Computed values

## MgTe [Fm-3m], +3% biaxial strain in the (111) plane
PET-OMat-S+D3(BJ) (machine-learned potential) results
strain energy: 14.82 meV/atom
avg. in-plane stress (+ = tension): 2.946 GPa